Within PBE, a sheet of Pt₃S₃TeSe₂ (remark: doubtful: the cell and its end members may not have kept one structure) is found to have an E_mix (reference: PtSSe and PtSTe sheets of the same type) of -0.967 meV per atom.